{"formula": "Ti3SnH", "sg": "Pm-3m, cubic", "xc": "r2SCAN+rVV10", "remark": "the magnetic order is undecided", "net magnetic moment μ [Bohr magnetons per atom]": 0.00}
{"formula": "α-sodium aluminate", "xc": "r2SCAN", "ε_elec from r2SCAN": 2.78}
{"formula": "WS2, doped with 10^20.6 cm⁻³ Nb, grown at 1100 °C with anion share 1", "xc": "VASP (PBEsol with hybrid band edges)", "log10 of the free hole concentration p in cm⁻³": 20.60, "dopant supersaturation [eV]": 0.124}
{"formula": "Cd-doped InP (1×10¹⁵ cm⁻³)", "xc": "VASP (r2SCAN)", "remark": "the next with an even envelope", "energy difference between the ground state and the next level [meV]": 0}
{"formula": "lead dioxide", "sg": "P-3m1, trigonal", "xc": "HSE06", "theoretical band gap [eV]": 1.20, "experiment": "PbO2 (β, P42/mnm): optical gap = 1.7 eV"}
{"formula": "zirconium monobromide", "sg": "R-3m, rhombohedral", "xc": "rev-vdW-DF2", "net magnetic moment μ [Bohr magnetons per atom]": 0.00}
{"formula": "20 nm Ga17In19N36 film with Ba–O defect complexes", "xc": "VASP (HSE06 on PBE+U geometries)", "trap energy E_T − E_V [eV]": 0.6745, "electron capture barrier [eV]": 0.0922, "decimal logarithm of the internal quantum efficiency at 10 amperes per square centimetre [%]": -2.99}
{"formula": "Th3Sn", "sg": "Pm-3n, cubic", "case": "(211) surface plane", "xc": "PBE", "E_vac − E_F [eV]": 3.30}